First-principles data

| Crystal | Symmetry | Method | ΔE$_{f}$ [eV/atom] |
|---|---|---|---|
| ZrTiN$_{2}$ | R$\bar{3}$m | r2SCAN | -1.9 |
| Ba3ScTe2Se3 | P63/mcm | r2SCAN+rVV10 | -2.1 |
| AlTaN$_{2}$ | P6$_{3}$/mmc | r2SCAN | -1.4 |
| Cu$_{2}$IBr | P4/nmm | r2SCAN+D4 | -0.2 |
| K$_{7}$LiSc$_{8}$Cl$_{16}$F$_{16}$ | C2 | r2SCAN | -3.2 |
| TiTa$_{3}$Cu$_{2}$ | P4mm | r2SCAN | 0.0 |
| ScPS | Pnma | r2SCAN | -1.6 |
| PdTa$_{2}$S$_{6}$ | C2/m | r2SCAN+rVV10 | -1.0 |
| I-Cu$_{2}$WS$_{4}$ | I$\bar{4}$2m | r2SCAN | -0.5 |
| Cd(IO$_{3}$)$_{2}$ | Cmc2$_{1}$ | r2SCAN+rVV10 | -0.6 |
| Ba$_{2}$LaTaO$_{6}$ | C2/m | r2SCAN | -3.4 |
| MgZrCu$_{2}$Sn$_{2}$ | P$\bar{4}$m2 | r2SCAN | -0.3 |